Computed values

Q: What does DFT (PBEsol) give for InGa$_{2}$As$_{2}$Sb [I$\bar{4}$m2, tetragonal] (+2.4% shear strain between [110] and [001])?
A: The total energy per atom referenced to zero strain is 1.901 meV/atom and the τ is 0.964 GPa.

Q: What does DFT (PBEsol) give for TaNbN2 [Imm2] (+3% biaxial strain in the (001) plane, other dimensions held)?
A: The total energy per atom referenced to zero strain is 49.56 meV/atom and the mean in-plane normal stress in the tension-positive convention is 23.78 GPa.

Task: estimate the CHGNet 0.3.0 (machine-learned potential) result for Ta4MoC5 [R-3m] (+1.5% biaxial strain in the (10-10) plane, other dimensions held).
Answer: total energy per atom referenced to zero strain 8.446 meV/atom and mean in-plane normal stress in the tension-positive convention 7.596 GPa

Task: estimate the PET-OMat-S+D3(BJ) (machine-learned potential) result for a two-dimensional crystal of Hf$_{2}$TiSnS$_{8}$ (+0.5% uniaxial strain in its plane, at right angles to a shortest lattice vector).
Answer: total energy per atom referenced to zero strain 0.210 meV/atom and uniaxial stress (tension positive) 0.351 N/m

Task: estimate the SevenNet-l3i5 (machine-learned potential) result for LuYNi$_{4}$Si$_{4}$ [C2/m, monoclinic] (+1.5% biaxial strain in the (001) plane).
Answer: total energy per atom referenced to zero strain 4.855 meV/atom and mean in-plane normal stress in the tension-positive convention 3.444 GPa

Task: estimate the PET-OMAD-S (machine-learned potential) result for hexagonal pentatantalum trisilicide [P6$_{3}$/mcm, hexagonal] (-2% biaxial strain in the (0001) plane).
Answer: total energy per atom referenced to zero strain 18.48 meV/atom and mean in-plane normal stress in the tension-positive convention -9.726 GPa

Q: What does PW91 give for RuCoAl$_{2}$ [I4/mmm, tetragonal] (+1% uniaxial strain along [100])?
A: The total energy per atom referenced to zero strain is 1.115 meV/atom and the uniaxial normal stress (compression negative) is 2.770 GPa.

Q: What does MACE-MPA-0 (machine-learned potential) give for MgSnO$_{2}$ [P2$_{1}$/m, monoclinic] (-0.5% uniaxial strain along [010])?
A: The total energy per atom referenced to zero strain is 0.062 meV/atom and the uniaxial normal stress (compression negative) is -0.238 GPa.

Q: What does PET-OMat-S (machine-learned potential) give for ScInN$_{2}$ [R$\bar{3}$m, rhombohedral] (+2.4% biaxial strain in the (0001) plane)?
A: The total energy per atom referenced to zero strain is 17.20 meV/atom and the mean in-plane normal stress in the tension-positive convention is 9.079 GPa.

Q: What does rigid-ion Morse (force field) give for 2H-CuAlO2 [P63/mmc] (-1% biaxial strain in the (0001) plane)?
A: The total energy per atom referenced to zero strain is 2.461 meV/atom and the mean in-plane normal stress in the tension-positive convention is -4.085 GPa.

Task: estimate the DFT (PBE) result for AgAlSeS [I2$_{1}$2$_{1}$2$_{1}$, orthorhombic] (-3% biaxial strain in the (001) plane, other dimensions held).
Answer: total energy per atom referenced to zero strain 17.98 meV/atom and mean in-plane normal stress in the tension-positive convention -4.356 GPa

Task: estimate the DFT (PBEsol) result for alpha-cesium chloride [Pm$\bar{3}$m, cubic] (-1.5% biaxial strain in the (111) plane).
Answer: total energy per atom referenced to zero strain 1.796 meV/atom and mean in-plane normal stress in the tension-positive convention -0.523 GPa